Crystal	System	Method	Remark	Result
Ga(NMe2)3 adsorbed on α-cristobalite SiO2(101) with 4.9 single silanols per nm²	undissociated, 0.61 molecules/nm²	rev-vdW-DF2//r2SCAN+rVV10	the same calculation in r2SCAN+rVV10 missed its lab check; counts from the monomer, though the vapour can be largely dimers; at best metastable, as a reacted form is lower in r2SCAN+rVV10	adsorption energy E_ads (negative = exothermic) -1.26 eV
AlMe2(OiPr) adsorbed on Si(111), with one H on each top Si atom	undissociated, 0.87 molecules/nm²	HSE06-D3//r2SCAN+rVV10	not checked against measurements; counts from the monomer, though the vapour can be largely dimers	adsorption energy E_ads (negative = exothermic) -0.64 eV
N/m-HfO₂(001), hydroxylated, 7.6 bridging OH nm⁻²	adsorbate loading of 0.95 per nm²	RPBE-D3//r2SCAN+rVV10	not checked against measurements; a bond of the surface opens	adsorption energy E_ads (negative = exothermic) -1.65 eV; E(adsorbate/surface) − E(surface) − ½E(N₂) 3.41 eV
CF on an a-Al₂O₃ surface with an OH density of 7.2 nm⁻²	undissociated, 0.90 molecules/nm²	r2SCAN+rVV10	not checked against measurements; one small patch, and a learned potential made the glass; the surface is metastable, as it has a lower form; at best metastable, as a reacted form is lower in r2SCAN+rVV10; a bond of the surface opens	adsorption energy E_ads (negative = exothermic) -1.69 eV